Computed values

| compound | symmetry | system | method | remark | result |
|---|---|---|---|---|---|
| CoPd2Cu3Sn2 | Pmmm | - | PET-OMat-S (machine-learned potential) | - | mixing enthalpy with respect to Pmmm Co3Cu3Sn2 and Pmmm Pd3Cu3Sn2 29.02 meV atom⁻¹ |
| Cl4Cs2I2Te | I4/mmm | neutral chlorine vacancy (V_Cl), 36-atom simulation cell | DD-r2SCANH | - | calculated max. energy gap near EF 2.910 eV; calculated E_gap (HOMO-LUMO) 2.910 eV; total spin moment per cell 1 μB; highest spin magnetic moment among all atomic sites 0.534 μB |
| Sr8Ca | I4/mmm | (001) surface, 8.8 Å film | BLYP | - | calculated energy gap 0.00 eV |
| CoFe3Mn | Imm2 | (010) surface plane, film thickness 3.5 Å | DFT-HSE06 | - | calculated energy gap 0.00 eV |
| Co3NiSi4Yb2 | C222 | - | MACE-MPA-0 (machine-learned potential) | - | volume 14.9 Å3/atom |
| NbO4V | I41/a | - | BEEF-vdW | - | net magnetization 0.33 μB per atom |
| gallium(I) tetrachloroaluminate | P21/c | (001) surface plane, film thickness 14.1 Å | DFT-PBEsol | - | nearest-neighbor distance averaged over all atoms 2.281 Å; vertical distance between the film's topmost and bottommost nuclei 13.10 Å; minimum nearest-neighbour distance 2.146 Å |
| Ge2La5Sb | Fmmm | neutral antimony vacancy (V_Sb), 32-atom simulation cell | DFT-PBEsol | - | density of states within about 0.4 eV of the Fermi energy 1.121 states/eV per atom |
| IrIn3 | Cmcm | neutral In vacancy (3-fold site), 24-atom cell | DFT-r2SCAN | - | average displacement of first-nearest-neighbor atoms away from the defect site 0.224 Å; largest displacement magnitude among host-lattice atoms 0.315 Å |
| picotpaulite (Fe2S3Tl) | - | - | DFT-PBEsol | - | density of states within about 0.4 eV of the Fermi energy 0.588 states/eV per atom |
| Al3Ga2In3P8 | Cm | ruthenium substitutional on gallium (Ru_Ga) (site 1 of 2), 1-in-4 replacement | DFT-PBEsol | - | calculated E_gap (HOMO-LUMO) 0.000 eV |
| Pd5Sn | - | (110) film, about 9 Å thick ({111} on the underlying cubic axes), with Ni for the outermost Pd | HSEsol | doubtful | work function Φ 4.41 eV |
| MnSe4Y2 | I41/amd | gallium substitutional on manganese (Ga_Mn), 1-in-4 replacement | r2SCAN+rVV10 | doubtful: the moment doesn't fit the electron count, so bands are partly filled on this k-mesh | total spin moment per cell 14.89 μB; highest spin magnetic moment among all atomic sites 4.469 μB |
| Cu8Ni2RhRu | I4/mmm | - | DFT-PBEsol | - | density of states within about 0.4 eV of the Fermi energy 0.900 states/eV per atom; spin polarisation in the vicinity of the Fermi level -1.45 %; highest Γ-point phonon frequency of the simulation cell 276.8 1/cm; highest spin magnetic moment among all atomic sites 0.518 μB; mixing enthalpy with respect to P4/mmm RhNiCu4 and P4/mmm RuNiCu4 14.41 meV atom⁻¹ |
| BrI5In2K2 | P1 | - | DFT-PBEsol | - | hole effective mass mh* harmonically averaged over directions 0.655 m_e; mixing enthalpy with respect to R3 KInI3 and R3 KInBr3 3.173 meV atom⁻¹ |
| CrNi7 | Fm-3m | - | DFT-PBEsol | - | unit-cell edge length a 6.959 Å |
| Hf2MoPt | Fm-3m | zinc substitutional on platinum (Zn_Pt), 1-in-8 replacement | optB86b-vdW | doubtful: it includes the strain energy of another functional's geometry | substitution energy E_sub 1.96 eV |
| Fe4As4Te3Se | P1 | - | PET-OMat-S (machine-learned potential) | - | heat of formation -0.26 eV/atom |
| Mo2Nb4W3 | P-3m1 | - | DFT-HSE06 | - | density of states within about 0.2 eV of the Fermi energy 0.458 states/eV per atom |
| F4LiMn | P21/c | (010) surface plane, film thickness 4.6 Å | SevenNet-l3i5 (machine-learned potential) | - | surface energy γ 0.32 J/m2 |
| O5RuW | Pmma | (100) surface plane, film thickness 9.6 Å | DFT-r2SCAN | - | nearest-neighbor distance averaged over all atoms 1.842 Å; vertical distance between the film's topmost and bottommost nuclei 8.332 Å; minimum nearest-neighbour distance 1.723 Å |
| AgIrO6Pt2 | R3 | - | r2SCAN+D3(BJ)-ATM | - | volume 11.7 Å3/atom |
| Ag2Se4W | I-42m | ultrathin sheet, 1 ML | rVV10 | - | energy of cleavage 0.38 J/m2 |
| CrIn2Se4 | Imma | neutral In-on-Se antisite (next to 2 Cr and 2 In), 28-atom cell, from the pure elements | r2SCAN+rVV10 | doubtful: it includes the strain energy of another functional's geometry | energy of formation 2.13 eV |
| TaMnRuGa | F-43m | (110) surface, 6.4 Å film | DFT-HSE06 | doubtful: it includes the strain energy of another functional's geometry | surface energy γ 1.26 J/m2 |
| AsIn5P4 | C2/m | neutral indium vacancy (V_In) (site 1 of 3), pure-element reservoirs, 30-atom supercell | DFT-HSE06 | doubtful: it includes the strain energy of another functional's geometry | energy of formation 2.49 eV |
| Ir5Ta | Cmmm | (100) surface plane, film thickness 7.7 Å | MS0 | - | calculated energy gap 0.00 eV |
| CaCu4In | F-43m | Sr substituting for Ca, 1 in 4 | rVV10 | doubtful: it includes the strain energy of another functional's geometry | substitution energy E_sub 0.53 eV |
| Ca4SnZn3 | R-3m | - | MS-B86bl | - | density of states within about 0.4 eV of the Fermi energy 0.581 states/eV per atom |
| Cu2LaO4S2Sb2 | I4/mmm | neutral antimony vacancy (V_Sb), 44-atom simulation cell | DFT-r2SCAN | - | density of states within about 0.4 eV of the Fermi energy 0.386 states/eV per atom |
| TaNi2Ga | Fm-3m | (110) surface, 8.4 Å film | DFT-HSE06 | - | work function Φ 4.55 eV |
| Al4GaIr | I41/amd | (010) surface plane, film thickness 8.4 Å | DFT-HSE06 | doubtful: it includes the strain energy of another functional's geometry | surface energy γ 1.42 J/m2 |